{"compound": "[Al(C₂O₄)(OH)(H₂O)₃](aq)", "system": "octahedral, singlet, ligand bound by 2 carboxyl O; ligand, in any protonation state: oxalate", "method": "B3LYP-D4/C-PCM with no outer waters", "shortest bond length from Al to the ligand's carboxyl O [Å]": 1.892, "longest bond length from Al to the ligand's carboxyl O [Å]": 1.901, "bond length from Al to hydroxide [Å]": 1.771, "shortest bond length from Al to water [Å]": 1.963, "longest bond length from Al to water [Å]": 1.994}